{"compound": "elementary step CHNH2* → CHNH* + H* at the Hf/N-terminated (100) surface of HfN", "method": "harmonic transition-state theory on RPBE//rev-vdW-DF2", "remark": "the program warned about an electronic state", "log10 of the reverse rate coefficient in s⁻¹ per surface site at 300 °C, for unit coverages of the reacting species": -1.8}